With r2SCAN+rVV10, we obtain for a free-standing (001) film of 6 cation layers cut from monoclinic (P21/c) ZrO2 (at +1.5% biaxial strain, bare) (remark: not checked against measurements; the k-mesh can miss a band edge) an electron affinity (from the bulk band edge, mean of both faces) of 3.41 eV. With r2SCAN+rVV10, we obtain for a freestanding (111)-oriented monoclinic HfO2 (P21/c) thin film with a thickness of 5 cation layers (with 1 NH3 taken up on each face per 49 Å² cell) (remark: not checked against measurements; sensitive to the arrangement of H; the k-mesh can miss a band edge) an electron affinity (from the bulk band edge, mean of both faces) of 1.58 eV.